Simulation summary

At the RPBE//rev-vdW-DF2 level, O elimination from adsorbed MoO2(acac)2, giving MoO(acac)2* and O*, on Mo(321) at an Al precoverage of 5.4 nm⁻² (1.67 nm² cell, acac: acetylacetonate) (remark: the clean surface was searched harder than the layer) shows a transition-state destabilization relative to the clean surface, both energies referenced to the gas (positive = less stable) of 1.02 eV.
At the r²SCAN level, a Ga atom (bonded to 4 O; 3.96 Å from the defect) at an O vacancy with one H 2.8 Å away (charge -1; as H on metal; the missing O was bonded to 3 Ga; the metals nearest to the vacant site are Ga at 1.5 Å, Ga at 1.6 Å, Ga at 2.3 Å, Ga at 2.9 Å and Ga at 3.1 Å) in amorphous Ga-Zn oxide (Ga:Zn = 5:1) (remark: such values missed their lab check; a learned potential made the glass; metals trap two of the electrons) shows a ⁷¹Ga C_Q of 8.3 MHz and an electric field gradient asymmetry parameter of 0.82.
At the ωB97M-V/SMD//B3LYP-D4 level, the intermediate in the aqueous cleavage of the Ge-O bond of GeH(GeH3)2-OH (a cluster model of germanium) by F⁻ (3 further explicit waters, etchant at 1 mol/L, associative path; at this point: adduct) shows a WBI of the Ge–O bond to the leaving group of 0.58, an IAO-derived charge of the germanium center of 0.58 e, a leaving-oxygen IAO charge of -0.90 e and a Wiberg bond index of the newly formed Ge–F bond of 0.18.
According to HSE06 + transition-state theory with r2SCAN prefactors, interstitial H in amorphous In-Ti oxide (In:Ti = 5:1) (155-atom sample no. 5) (remark: a learned potential made the glass; the activation energy is too high, to judge by measurements on In-Ga-Zn oxides) has a log₁₀(D / cm² s⁻¹) in charge state +1 at 100 °C of -18.1, a log₁₀(D / cm² s⁻¹) in charge state +1 at 200 °C of -14.4, a log₁₀(D / cm² s⁻¹) in charge state +1 at 300 °C of -12.1 and a log₁₀(D / cm² s⁻¹) in charge state +1 at 400 °C of -10.4.
At the r2SCAN molecular dynamics level, the recoil ejection of SiF from the surface of Si(110) with singly terminated top-layer atoms (9.6 per nm² carrying F instead of H, any others keeping H) (1.25 nm² cell, 0 K, one simulation of a 8.71 eV kick along the outward normal to the whole SiF unit, which is anchored by 3 Si-Si bonds and whose Si sits 1.34 Å below the top atom) shows a normal kinetic energy of SiF at 8.89 fs of 7.81 eV, a normal kinetic energy of SiF at 18.4 fs of 6.02 eV, a normal kinetic energy of SiF at 29.08 fs of 4.24 eV, a normal kinetic energy of SiF at 42.29 fs of 2.87 eV, a normal kinetic energy of SiF at 58.42 fs of 1.78 eV and a normal kinetic energy of SiF at 80.29 fs of 0.93 eV.
At the B2GP-PLYP-D3(BJ)//ωB97X-D3(BJ) level, the gas-phase dissociative ionization e⁻ + ScCl3(thf) → ScCl3 + THF⁺ + 2 e⁻ (thf: tetrahydrofuran) (remark: not checked against measurements) shows a minimum energy thermochemically required for the reaction at 0 K of 11.11 eV.
At the harmonic transition-state theory on rev-vdW-DF2 level, (CH3)3CNH2* dissociation to CH3C(CH2)(CH3)NH2* + H* on CH2CHCH2/Rh(111) with 3.0 CH2CHCH2 species/nm² (1.01 nm² surface supercell) (remark: this method missed its lab check on clean surfaces' barriers; any barrier to entering the layer is left out; may be too fast, as any rise to the separated fragments isn't counted) shows a log10 γ (reaction probability per gas-phase collision with the surface, no blocking by the layer, 300 °C) of -5.7.
According to rev-vdW-DF2//r2SCAN+rVV10, the reaction O-H* + GeI4 → O-GeI3* + HI (first ligand exchange) on hydroxylated monoclinic HfO2 (-111) with terminal and bridging OH densities of 2.3 and 2.3 nm⁻² respectively (1.31 nm² surface cell) (remark: r2SCAN+rVV10 missed its lab check on barriers; the saddle may be that of another motion) has a forward barrier, largest rise from a minimum to a saddle point of 0.39 eV, a TS energy relative to isolated reactants of -0.52 eV, an Eb,rev from an intermediate state of 0.39 eV and an effective activation barrier E_eff (maximum height of any state above any preceding state, desorption included) of 0.72 eV.
According to GGA-PBEsol, the Sn impurity on the (111) surface of cobalt metal in Fm-3m, cubic (surface: vicinal (332) (unreconstructed), step: B (close-packed, triangular microfacet), terrace width: 11.3 Å, coverage: 1 Sn/7.3 Å of step, configuration: step-attached adatom) (remark: converged only to about 0.04 eV) has a WF shift vs. the pristine surface of -0.03 eV.
According to r²SCAN, the point defect Au_Hf in hafnium orthosilicate in I4_1/amd, tetragonal (remark: the spin is unsure) has a m_loc(Au), q = 0, PAW-sphere projection of 0.36 μB and a m_loc(Au), q = -2, PAW-sphere projection of 0.65 μB.
According to HSE06 on r2SCAN geometries, an H atom (neighbours Ga at 1.72 Å (which has 2 O), In at 2.07 Å (5 O), In at 2.34 Å (5 O); nearest O at 2.58 and 2.86 Å) at an O vacancy holding one H (charge 0; as H on metal; the missing O was bonded to 3 In; nearest metals Ga at 2.0 Å, In at 2.3 Å, In at 2.3 Å, In at 2.6 Å and In at 3.7 Å) in amorphous 4:1:1 indium-gallium-zinc oxide (remark: not checked against measurements; a learned potential made the glass; the structure isn't a minimum in HSE06; it may ionize in a larger cell; this form is never the stable one in HSE06) has a ¹H isotropic hyperfine coupling constant of 91 MHz, a smallest-magnitude principal value of the ¹H hyperfine tensor of 86.0 MHz, a ¹H hyperfine interaction along the principal axis of second-strongest coupling of 87.0 MHz and a ¹H hyperfine interaction along the principal axis of strongest coupling of 101 MHz.
According to r2SCAN+rVV10, the reaction O-Ti(OtBu)3* + H2O → O-Ti(OH)(OtBu)2* + tBuOH (co-reactant's ligand exchange; following O-H* + Ti(OtBu)4 → O-Ti(OtBu)3* + tBuOH; the grafted Ti is bonded to one O and one OH of the surface) on hydroxylated anatase TiO2(001), OH_t density = 4.7 nm⁻² (t = terminal) (surface cell area 1.28 nm²) (remark: this method missed its lab check on barriers) has a forward reaction barrier from the adsorbed state of 0.42 eV, an ETS relative to separated reactants of -0.24 eV and an Eb,rev referenced to the adsorbed products of 0.01 eV.
At the LAK on r2SCAN geometries level, an H atom (neighbours Ga at 1.55 Å (which has 3 O), In at 1.95 Å (6 O); nearest O at 2.33 and 2.38 Å) at an O vacancy with one H 3.1 Å away (charge 0; as H on metal; the missing O was bonded to 1 In and 2 Ga; the metals nearest to the vacant site are Ga at 1.9 Å, Ga at 2.2 Å, In at 2.2 Å, Ga at 2.6 Å and Ga at 3.5 Å) in amorphous In-Ga-O with In:Ga = 1:1 (remark: not checked against measurements; a learned potential made the glass; it may ionize in a larger cell; this form is never the stable one in HSE06) shows a ¹H isotropic hyperfine coupling constant of 7.4 MHz, a smallest-magnitude principal value of the ¹H hyperfine tensor of 5.6 MHz, a ¹H hyperfine interaction along the principal axis of second-strongest coupling of 6.3 MHz and a ¹H hyperfine interaction along the principal axis of strongest coupling of 10.4 MHz.
According to HSE, Si on As's site with added H near the interface of Al2O3 on As-terminated In0.5Ga0.5As(001) (3.8 Å below the upper Al2O3/As-terminated In0.5Ga0.5As(001) interface (interface 1), in the In0.5Ga0.5As) (remark: one site in one model; one charge is only metastable; the passivant doesn't stay bonded at the defect; its depth differs with its charge; this method missed its lab check) has a 0/-1 trap level above the In0.5Ga0.5As valence band edge of 1.58 eV, a 0/-2 trap level above the In0.5Ga0.5As valence band edge of 1.06 eV and a -1/-2 trap level above the In0.5Ga0.5As valence band edge of 0.55 eV.
At the DD-RSH-CAM level, the point defect Pd_Cd in wurtzite cadmium(II) sulfide in P6_3mc, hexagonal (remark: less sure for a partly filled d or f shell) shows a (0/+1) thermodynamic transition level above the valence band edge of 0.65 eV, a (0/+1) thermodynamic transition level below the conduction band edge of 2.16 eV, a (−1/0) thermodynamic transition level above the valence band edge of 1.88 eV and a (−1/0) thermodynamic transition level below the conduction band edge of 0.93 eV.
At the ωB97X-D3(BJ) level, the product complex of the gas-phase ligand exchange InH2(CH3) + AlH3 → InH3 + AlH2(CH3) (singlet) shows an aluminum–carbon distance for the bond that the reaction forms of 1.95 Å and an Al-C Mayer bond order (bond formed by the reaction) of 1.09.
According to GGA-PBEsol, Janus monolayer PbGeS2 of SnS type with Ge–S in the top sublayer and Pb–S in the bottom sublayer (after relaxation of an initially polar structure) (remark: not checked against measurements) has an a_armchair of 4.202 Å, a zigzag-direction cell parameter of 3.932 Å, a geometric thickness (between the outermost planes of atomic centers) of 2.69 Å, a polar cation displacement along the armchair direction of 0.310 Å, an in-plane P_2D of 262 pC/m and a step in the planar-averaged electrostatic potential, upper vacuum minus lower of -1.213 V.
According to HSE06 on r2SCAN geometries, an O atom (bonded to 1 In and 2 Ga at 1.88 to 2.14 Å) in amorphous In-Ga-O with In:Ga = 1:5 (pristine, quenched model 7) (remark: such values missed their lab check; a learned potential made the glass) has a ¹⁷O quadrupole coupling constant (C_Q) of 4.73 MHz.
According to optB88-vdW on rev-vdW-DF2 geometries, an ordered monolayer of the sulfonic acid C8H18O3S (R-SO3H → RSO3* + H*, R = octyl, H* on a surface anion) on clean rutile SnO2(110) (2-molecule cell, 3.11 molecules/nm²) (remark: this kind of calculation missed its lab check; sensitive to the slab's thickness; such changes were mostly too negative) has a Φ_coated − Φ_uncoated (step in E_vac at zero band bending) of -1.28 eV.
At the LAK on r2SCAN geometries level, an O atom (bonded to 1 In and 2 Ga; 3.28 Å from the defect) at an O vacancy holding one H (charge +1; as H on metal; the missing O was bonded to 3 Ga; nearest metals Ga at 1.9 Å, Ga at 2.3 Å, Ga at 2.7 Å, Ga at 2.9 Å and Ga at 2.9 Å) in amorphous In-Ga-O with In:Ga = 1:2 (remark: such values missed their lab check; a learned potential made the glass) shows a ¹⁷O quadrupole coupling constant (C_Q) of -4.91 MHz.
According to GGA-PBEsol, grain-boundary diffusion of Ti in the fcc Al Σ5 (001) twist boundary (remark: the same calculation in r2SCAN missed its lab check) has an Em(Ti_Al–V_Al) along [-130] of 1.20 eV, a Ti interstitial(cy) migration barrier along [310] of 0.95 eV and a Ti interstitial(cy) migration barrier along [-130] of 0.97 eV.
At the HSE level, the point defect Br_S in cubic zinc(II) sulfide (remark: this method missed its lab check) shows a maximum stable charge state of 1 e and a lowest stable charge state of 0.00 e.
At the HISS level, interstitial H in non-crystalline Sn-Zn oxide of metal ratio Sn:Zn = 1:2 (averaged across samples) (remark: a learned potential made the glass; not checked against measurements; some of its traps are shallow in r2SCAN, and may ionise in a larger cell) shows a (+1/-1) charge transition level below the conduction band minimum, between the most stable site of each charge state of -0.05 eV.
According to r2SCAN ΔSCF on HSE06 geometries, an O atom (bonded to 1 Si at 1.59 Å and 1 La at 2.25 Å with an angle of 143°; 3.7 Å from the defect's centre; 0.6 Å into the amorphous SiO2 from the SiO2/HfO2 interface nearest the channel's upper face) at an O vacancy with added H (charge +1; at the SiO2/HfO2 interface nearest the channel's upper face) in a stack of Si(001)-supported HfO2/SiO2 containing La dopants (remark: atoms' shifts narrowly missed their lab check; one small model of the interface; includes a wider rearrangement of the stack; atoms move off their sites) has an O 1s core-level shift (CLS) referenced to the mean binding energy within the a-SiO2 on the channel's upper side in the absence of the defect of -1.97 eV.
At the r2SCAN+rVV10 level, the reaction Al-N-H* + BCl3 → Al-N-BCl2* + HCl (next cycle's ligand exchange; following N-H* + AlMe3 → N-AlMe2* + CH4 and then N-AlMe2* + NH3 → N-AlMe(NH2)* + CH4 and then N-AlMe(NH2)* + NH3 → N-Al(NH2)2* + CH4; the grafted Al is bonded to one N and two NH2 of the surface) on β-Si3N4(0001) (NH2: 6.0/nm², NH: 6.0/nm²) (1.50 nm² surface cell) (remark: so low a frequency is only rough) shows an imaginary wavenumber of the transition state (lower limit) of 159 cm⁻¹.
According to PBE0-D3(BJ)/SMD//B3LYP-D4, the reaction H3PO4 + Al(OH)2(PH2)(H2O) → P(O)(OH)2(OAl(OH)2(H2O)) + PH3 in aqueous solution (1 M undissociated species in pure water, implicit solvent only) (remark: checked against only a few measurements) has a G(products) − G(reactants) at 25 °C of -121.5 kJ/mol.
At the PBEsol on HSE06 geometries level, S on O's site next to a vacancy of Si in α-quartz SiO2 in P3221 (charge +1, spin 1/2, about C1 symmetry, nucleus: O with 2 Si at 1.61 to 1.62 Å, 3.5 Å from the atom with the most spin) (remark: this charge is never the stable one) shows an isotropic part of the ¹⁷O hyperfine tensor of -8.35 MHz, an electron–nuclear dipolar coupling constant T for ¹⁷O (A∥ = A_iso + 2T) of -0.92 MHz, a CQ(¹⁷O) of -5.17 MHz and an atomic spin population (Voronoi partitioning) of 0.015 electrons.
According to r2SCAN+rVV10//rev-vdW-DF2, the reaction Hf(CH3O)* + H* → Hf* + CH3OH* on Si-terminated HfSi(210) (axes b < c < a) (remark: this method puts whole depositions too far uphill) has a reaction energy for separately adsorbed reactants and products of 1.70 eV.
At the LAK on r2SCAN geometries level, heavily Se-doped GaAlAs2 (P-4m2) with 3.12% substitution on the As sublattice (6.8×10²⁰ cm⁻³) (ordered alloy phase, periodic dopants in the neutral charge state, undoped r2SCAN lattice vectors, spin-orbit effects omitted) (remark: not checked against measurements) shows a ΔE of the lowest split CBM level (doped minus undoped) of -0.142 eV, a spectral weight of the lowest level of the split conduction band edge of 40 %, a doping-induced shift of the second-lowest level of the split conduction band edge of -0.041 eV, a spectral weight of the second-lowest level of the split conduction band edge of 49 %, an energy shift due to doping of the third-lowest-lying level of the split conduction band bottom of 0.087 eV and a spectral weight of the third-lowest component of the split conduction band edge of 7 %.
According to r2SCAN+rVV10, ZrO2:(La,W) in the polar Pca2₁ phase, on 6.25% and 3.12% of cation sites respectively (0 GPa, one Zr29La2WO64 quasirandom supercell, lowest of the unconstrained ferroelectric switching paths found, 32 formula units) has an average volume per cation in the transition-state structure of 34.87 Å³ and a calculated energy gap (at the transition state) of 3.42 eV.
At the DD-PBE0 on HSE06 geometries level, the Al_Zr–C_O pair in hafnium zirconate in Pc, monoclinic (polar orthorhombic phase, Hf and Zr in alternate (001) planes, charge 0, spin 1/2, on the O site with 1 Hf and 2 Zr at a mean 2.11 Å, about C1 symmetry, nucleus: Hf with 7 O at 2.09 to 2.24 Å, 3.11 Å from the atom with the most spin) (remark: the isotropic part lacks core polarization) shows an isotropic hyperfine coupling constant of ¹⁷⁷Hf of 22.0 MHz and a ¹⁷⁷Hf anisotropic hyperfine parameter b (A∥ = a + 2b) of 1.30 MHz.
According to r2SCAN with half a core hole, an O atom (neighbours Ga at 1.87 Å (which has 5 O), Zn at 1.90 Å (4 O), In at 2.05 Å (6 O)) in a-InGaZnO4 cooled at a rate of 270 × 10¹² K/s (sample from quench run 5, no defects, structurally rearranged to lower energy, line broadening of 1 eV, absolute energy scale set by the measured peak of ZnO) (remark: not checked against measurements; a learned potential made the glass) has an O K-edge XAS peak cross-section (1st of 3 peaks) of 1.12 Mb, an O K-edge absorption cross section at the 2nd of 3 peaks of 0.94 Mb and an O K-edge absorption cross section at the 3rd of 3 peaks of 0.87 Mb.